{"formula": "pristine Mo(110)", "case": "surface Mo atom (bonded to 10 Mo, and to 2 F of the adsorbate; level with the adsorbate-free surface's top heavy atom; one of 4 alike) beside reacted SF6 (split into S (on Mo) and 6 × F (on Mo)), surface concentration Γ = 0.89 nm⁻²", "xc": "r2SCAN+rVV10", "remark": "other products may be lower", "shortest bond length Mo-Mo [Å]": 2.56, "longest bond length Mo-Mo [Å]": 3.17, "shortest bond length Mo-F (to the adsorbate) [Å]": 2.10, "longest bond length Mo-F (to the adsorbate) [Å]": 2.30}